DFT results

## HfO$_2$($\bar{1}$11) (monoclinic, hydroxylated, 2.3 terminal OH nm⁻² + 2.3 bridging OH nm⁻²), surface Hf atom (bonded to 6 O, and to F of the adsorbate; 1.5 Å below the adsorbate-free surface's top heavy atom; one of 3 alike) beside the adsorbed product of the step O-H* + WF6 → O-WF5* + HF, θ = 0.76 nm⁻²
r2SCAN ΔSCF on r2SCAN+rVV10 geometries results
remark: its lab check passed, but had no case like this; its calibration, in a metal, may not carry over; the product may have lower forms; less sure for a transition metal in a compound
core-level Hf 4f7/2 binding energy (from the vacuum level of the adsorbate-free surface, calibrated to one measured line): 21.62 eV